First-principles data

A freestanding NW (wire axis ∥ [100], D = 0.75 nm) of copper (Cu) [Fm-3m, cubic] (14 atoms per unit cell) was studied in RPBE on rescaled r²SCAN geometries, where its density of states at the Fermi level equals 0.468 states/(eV atom).
A Ga atom (bonded to 4 O at 1.82 to 1.84 Å) in amorphous In-Ga-Zn-O (In:Ga:Zn = 1:1:2) (melt-quench model no. 5, without defects) was studied in HSE06 on r²SCAN geometries (remark: such values missed their lab check; a learned potential made the glass), where its gallium-71 quadrupolar coupling C_Q equals -7.5 MHz.
Within r2SCAN, a pair made of C-site N and C-site N in 4H-carborundum (4H polytype, charge 0, Cs symmetry, local vibrational mode: the highest of 2, in a phonon gap) (remark: its lab check passed, but had no case like this) is found to have a harmonic vibrational frequency of 699 1/cm and a harmonic frequency with ¹⁵N substituted for ¹⁴N at both N atoms of the defect of 684 1/cm.
Within transition-state theory on rev-vdW-DF2//r²SCAN+rVV10, the reaction Ru(acac)2(CO)2 → Ru(acac)2(CO)* + CO (Ru(acac)2(CO)2 = bis(acetylacetonato)dicarbonylruthenium) at a full inhibitor layer of (dimethylamino)trimethylsilane (bound by SiMe3(NMe2) + H* → SiC3H9* + C2H7N; 0.7 per nm²) on methylated amorphous SiO2 with 2.8 Si-CH3/nm² and 1.4 OH/nm² (model of SiOCH) (at a gas pressure of 10 Pa, in a 1.45 nm² simulation cell) (remark: not checked against measurements; one patch of a glass that a learned potential made; the slab may have a lower form; with estimated vibrations) is found to have a log10 of the rate constant from the adsorbed state in s⁻¹ at 250 °C of -9.8.
Within PBE0-D3(BJ)/SMD//B3LYP-D4, the aqueous cleavage of the Zr-N bond of ZrF3-NHZr(OH)3 (a cluster model of the oxidised surface of a nitride of Zr) by HF (3 further explicit waters, etchant at 1 mol/L, a path on which the metal first binds the new group) (remark: this method missed its lab check; the change with temperature is unreliable; the metal has fewer neighbors than in many solids, so may react far more easily than its film; the metal may hold too few waters; ωB97M-V's barriers on metals are below measured ones; forms with a further bridge, which can be much lower, were left out) is found to have a log10 of the pseudo-first-order Eyring rate constant per bond in s⁻¹ at 80 °C and 1 mol/L etchant of 4.7.
Within transition-state theory on r²SCAN+rVV10, the reaction Si3H8(g) → Si2H5* + SiH3* (dissociative adsorption) at the two atoms of one dimer (bare Si and bare Si) on otherwise Cl-covered Si(001)-2×1 (2.36 nm² cell) (remark: this method missed its lab check on barriers) is found to have a decadic logarithm of the rate of passage over the barrier (s⁻¹ per empty site) starting from gas at 1 Torr and 400 °C of 1.7, a decadic logarithm of the rate of passage over the barrier (s⁻¹ per empty site) starting from gas at 1 Torr and 600 °C of 1.3, a decadic logarithm of the rate of passage over the barrier (s⁻¹ per empty site) starting from gas at 1 Torr and 800 °C of 1.1, a decadic logarithm of the rate of passage over the barrier (s⁻¹ per empty site) starting from gas at 1 Torr and 1000 °C of 0.9, a lg(k/s⁻¹) for passage over the barrier from the adsorbed state at 400 °C of 8.6 and a lg(k/s⁻¹) for passage over the barrier from the adsorbed state at 600 °C of 9.3.
An N atom (in C2H6N; bonded to 2 C, and to 2 Rh of the surface) of reacted Sn(NMe2)4 (split into C6H18N3Sn (on Rh) and C2H6N (on Rh)) on uncovered (111) face of rhodium (surface coverage 1.01 nm⁻²) was studied in RPBE ΔSCF on r²SCAN+rVV10 geometries (remark: not checked against measurements; other products may be lower), where its N 1s BE shift vs. N bonded to 2 C and Sn in Sn(NMe2)4(g) (WF of adsorbate-free surface added) equals 0.13 eV.
A Si atom (bonded to 4 N at 1.71 to 1.77 Å; 5.1 Å into the amorphous Si3N4 from the interface at the N face (000-1) of GaN) in a stack of Si3N4 on polar-face GaN was studied in HSE06 ΔSCF (remark: atoms' shifts narrowly missed their lab check; one small model of the interface; the frozen core made Si's shifts 12% too large in test molecules), where its Si 2p core-electron binding energy shift (ΔCEBE), with the a-Si3N4 interior average set to zero equals 0.03 eV.
gaseous MoCp2(NH2)2 (name: diamidobis(cyclopentadienyl)molybdenum) was studied in B2GP-PLYP-D3(BJ)//ωB97X-D3(BJ) (remark: not checked against measurements), where its vertical IE equals 6.24 eV and its AIE (cation rearranges) equals 5.95 eV.
Within HISS, an Ag interstitial in β-trisilicon tetranitride (total magnetic moment 0 μB for q = +1 and 1 μB for q = 0) (remark: such values missed their lab check) is found to have a vertical transition energy for radiative electron capture, initial charge state +1 of 0.56 eV, an E_opt (vertical), electron photoionization to the conduction band from charge 0 of 2.30 eV, an Eem for hole capture at q = 0 (vertical, if radiative) of 4.32 eV and an E_abs for hole photoemission to the valence band from q = +1 (vertical) of 6.07 eV.
Within HSE06 ΔSCF on r²SCAN+rVV10 geometries, a C atom (bonded to 3 H and S) of intact adsorbed MeSH on a-Al2O3 (7.2 OH/nm²) (surface coverage 0.90 nm⁻²) (remark: its lab check passed, but had no case like this; one small patch, and a learned potential made the glass; the surface is metastable, as it has a lower form) is found to have a binding energy Eb of the carbon 1s level with respect to the vacuum level of the surface without adsorbates (calibrated to one measured line) of 291.13 eV.
Within RPBE//rev-vdW-DF2, the reaction NH3* + F* → NH2* + HF* on Mo(110) precovered with 10.7 F per nm² (1.12 nm² cell) (remark: the layer rearranges into a higher form than its reference, and a lower one may exist; the layer has a lower arrangement that the search missed) is found to have an activation energy relative to the separately adsorbed reactants of 1.24 eV.
Within r²SCAN+rVV10//rev-vdW-DF2, the HCOOH adsorbate on Ni(111) (remark: the same calculation in rev-vdW-DF2 missed its lab check on binding energies) is found to have a harmonic ΔG_ads at 200 °C, 10 Pa of 0.35 eV, a harmonic ΔG_ads at 300 °C, 10 Pa of 0.59 eV and a harmonic ΔG_ads at 400 °C, 10 Pa of 0.83 eV.
Within PBEsol + Boltzmann transport with a constant mean free path, C15 HfW2 (cell and coordinates from the r²SCAN meta-GGA) (remark: the same calculation in r2SCAN missed its lab check; the mean Hall coefficient's sign depends on the scattering that is assumed) is found to have an ordinary low-field Hall coefficient RH at 295 K (negative for electrons) of -1.12 ×10⁻¹⁰ m³/C.
thermal ALD of NiAl on Al/Ni-terminated NiAl(110) from Ni(EtCp)2, then AlCl3, then H2 (doses: 10 Pa for 2 s then 100 Pa for 10 s then 100 Pa for 10 s, with 5 s purges) was studied in a mean-field microkinetic model on optB88-vdW//rev-vdW-DF2 (worse than guessing on published processes) (remark: this model missed its lab check; growth from the precursor alone may be false; the model has no sink for the precursor's carbon, so any that stays limits growth; no growth of NiAl, with solid C favoured; that may be false, as this functional puts deposition too far uphill), where its net Al atom uptake per ALD cycle at 100 °C equals 0.00 atoms/nm² and its net Ni atom uptake per ALD cycle at 100 °C equals 0.00 atoms/nm².
The reaction PH3(g) → PH2* + H* (dissociative adsorption) at the two atoms of one dimer (bare Si and bare Si) on clean (001)-oriented Si0.5Ge0.5 surface with a 2×1 surface unit cell (cell cross-section 2.46 nm² parallel to the surface) was studied in transition-state theory on HSE06-D3(BJ)//r²SCAN+rVV10 (remark: r2SCAN+rVV10 missed its lab check on barriers; one random arrangement of the alloy), where its decadic logarithm of the rate per available site in 1/s, from the gas phase over the barrier, at 1 Torr and 800 °C equals 4.7, its decadic logarithm of the rate per available site in 1/s, from the gas phase over the barrier, at 1 Torr and 1000 °C equals 4.5, its common logarithm of the rate constant in s⁻¹ for the adsorbed reactant to cross the barrier at 400 °C equals 6.1, its common logarithm of the rate constant in s⁻¹ for the adsorbed reactant to cross the barrier at 600 °C equals 7.6, its common logarithm of the rate constant in s⁻¹ for the adsorbed reactant to cross the barrier at 800 °C equals 8.5 and its common logarithm of the rate constant in s⁻¹ for the adsorbed reactant to cross the barrier at 1000 °C equals 9.1.
Within CCSD(T)//ωB97X-D3(BJ), the electron-induced heterolysis MoF4(OH) → MoF4⁺ + OH⁻ in the gas phase (remark: not checked against measurements; some of this molecule's thresholds have a large triples correction) is found to have a thermodynamic threshold energy at 0 K of 11.16 eV.
Ga on a lattice site in cubic diamond (carbon) (defects of charge -1 at 1 × 10²⁰ cm⁻³, no scattering by free electrons or holes) was studied in r²SCAN + T-matrix and Boltzmann transport (remark: this method missed its lab check on dopants that give free carriers), where its lattice thermal conductivity κL at 300 K in the mass-only approximation for defect scattering equals 614 W/(m K) and its lattice thermal conductivity κL at 300 K including only the force-constant perturbation of the defect equals 1090 W/(m K).
the aqueous cleavage of the Al-O bond of Al(OH)2(H2O)-OAl(OH)2(H2O) (a cluster model of Al2O3) by H3PO4 (3 further explicit waters, etchant at 1 mol/L, a path on which the metal first binds the new group) was studied in r²SCAN-D4/SMD//B3LYP-D4 (remark: this method missed its lab check; the metal has fewer neighbors than in many solids, so may react far more easily than its film; the metal may hold too few waters; ωB97M-V's barriers on metals are below measured ones; forms with a further bridge, which can be much lower, were left out), where its maximum Gibbs energy rise from the reactants or any minimum to a later transition state at 25 °C equals 47.8 kJ mol⁻¹ and its log10 of the pseudo-first-order Eyring rate constant per bond in s⁻¹ at 25 °C and 1 mol/L etchant equals 4.4.
The mean line of the regular Si atoms inside the amorphous SiO2 in a stack of amorphous SiO2 on monolayer MoS2 was studied in PBEsol on HSE06+D3(BJ) geometries (remark: one small model of the interface; the frozen core made Si's shifts 12% too large in test molecules), where its σ of the initial-state Si 2p core-level shifts over atoms equals 0.13 eV.
the surface reaction TiCl2(ads) + H(ads) → TiCl(ads) + HCl(ads) on Si-terminated C49 TiSi2(021) (a < c < b setting) was studied in rev-vdW-DF2 (remark: this method missed its lab check; only an estimate, as no saddle converged), where its activation energy relative to the separately adsorbed reactants equals 1.44 eV.
Within HSE06, Si4O5N2/Si(001) interface with a nearby nitrogen vacancy (z = 0.4 Å into a-Si4O5N2 (z = 0 at interface 1), bonding neighbors: 3 Si) (remark: one site in one model; the defect moves or rebonds away from this site; this method missed its lab check) is found to have an Et − Ev (+1/0), Si of 1.03 eV, a thermodynamic transition level (+1/0), energy below the conduction band minimum of Si of 0.09 eV, a +1/0 trap level above the valence band edge of amorphous Si4O5N2 of 3.51 eV and a (+1/0) charge transition level below the CBM of amorphous Si4O5N2 of 2.49 eV.
an isolated I⁰–W⁰ atom pair (lowest state identified, spin-unrestricted SCF) was studied in scalar-relativistic LDA (remark: unlike r2SCAN's), where its Nα − Nβ at R = 0.5 Å equals 3, its Nα − Nβ at R = 1.8 Å equals 3 and its Nα − Nβ at R = 2 Å equals 3.
Cr2Ta [Fd-3m, cubic] (cell and coordinates from the r²SCAN meta-GGA) was studied in r²SCAN+SOC, where its ρ₀λ figure of merit in the constant-mean-free-path approximation equals 10.4 ×10⁻¹⁶ Ω m².
Within PBE0-D3(BJ)/SMD//B3LYP-D4, H3PO4-induced Si–N scission of Si(OSiH3)2(NH2)-NHSiH3 (SiON cluster model) in water (3 extra explicit H2O, [etchant] = 1 M, associative pathway) (remark: this method missed its lab check) is found to have a Gibbs free energy change from the separated reactants to the product complex at 25 °C of -35.8 kJ mol⁻¹.
An O atom (bonded to 1 Ga and 2 Zn; 3.04 Å from the defect) at an O vacancy holding one H (charge -1; as H on metal; the missing O was bonded to 1 In, 1 Ga and 2 Zn; nearest metals Ga at 1.9 Å, Zn at 2.0 Å, In at 2.2 Å, Zn at 2.7 Å and Ga at 3.5 Å) in amorphous InGaZnO4 with a low mass density of 5.53 g cm⁻³ was studied in LAK on r²SCAN geometries (remark: such values missed their lab check; a learned potential made the glass; it may ionize in a larger cell; metals trap two of the electrons, and in HSE06 such forms are almost never as stable as charge +1), where its C_Q(¹⁷O) equals 4.12 MHz.
Within scalar-relativistic r²SCAN, an isolated Ar⁰–Sr⁰ atom pair (ΔE = E_pair − ΣE_atom, lowest electronic state identified) (remark: not checked against measurements) is found to have a pair interaction energy at an interatomic distance of 3.25 Å of 0.173 eV, a pair interaction energy at an interatomic distance of 3.5 Å of 0.115 eV, a pair interaction energy at an interatomic distance of 3.75 Å of 0.074 eV and a pair interaction energy at an interatomic distance of 4 Å of 0.046 eV.
Within LDA, yttrium-doped wurtzite AlN (8.33% of cation sites) with dopants filling consecutive basal planes in turn (Al44Y4N48 supercell, cell shape and volume relaxed to zero stress) is found to have a longitudinal acoustic velocity along c (open circuit) of 9.92 km/s.
Within ωB97M-V//ωB97X-D3(BJ), dissociative electron attachment to gas-phase LuCl2 yielding Cl⁻ and LuCl (remark: not checked against measurements) is found to have a thermodynamic threshold energy at 0 K of 0.75 eV.
loss of one H atom from adsorbed CH3CH(CH3)NCHCH3 to the surface, forming CH3CH(CH3)NCCH3* and H*, on Si-terminated CoSi2(111) was studied in harmonic transition-state theory on RPBE//rev-vdW-DF2 (remark: the barrier may be too low, as DFT didn't follow the whole path), where its log10 of the site-normalized backward rate constant in s⁻¹ at unit coverages, 300 °C equals 4.7 and its log10 of the fraction of gas-phase collisions with the surface that lead to reaction at 300 °C equals -10.2.
Within transition-state theory on HSE06-D3(BJ)//r²SCAN+rVV10, the reaction O-H* + Hf(MeCp)2Me(OMe) → O-Hf(MeCp)2(OMe)* + CH4 (Hf(MeCp)2Me(OMe) = methoxo(methyl)bis(methylcyclopentadienyl)hafnium) on amorphous HfO2 with 6.7 OH per nm² (1.19 nm² cell, gas at 10 Pa) (remark: r2SCAN+rVV10 missed its lab check on sticking probabilities; a lower path may exist; one patch of a glass that a learned potential made; with estimated vibrations) is found to have a log10 of the net turnover frequency in s⁻¹ at 150 °C, neglecting competing reactions of -2.5, a log10 of the net turnover frequency in s⁻¹ at 250 °C, neglecting competing reactions of 0.0, a log10 of the net turnover frequency in s⁻¹ at 350 °C, neglecting competing reactions of 0.7 and a log10 of the net turnover frequency in s⁻¹ at 450 °C, neglecting competing reactions of 0.0.
Within r²SCAN molecular dynamics, one impact of a neutral 14.3 eV Xe atom on Pt(111) without adsorbates (incidence angle 45° from the surface normal, impact parameters 1.53 and 1.54 Å to two top-layer Pt atoms, slab at 0 K, depth measured from the topmost host atom, positive inward) (remark: one trajectory, not a mean) is found to have a distance from the projectile to the nearest atom at 1.3 fs of 4.45 Å, a distance from the projectile to the nearest atom at 16.5 fs of 4.02 Å, a distance from the projectile to the nearest atom at 30.6 fs of 3.69 Å, a distance from the projectile to the nearest atom at 44.8 fs of 3.29 Å, a distance from the projectile to the nearest atom at 59 fs of 2.73 Å and a distance from the projectile to the nearest atom at 73.6 fs of 2.25 Å.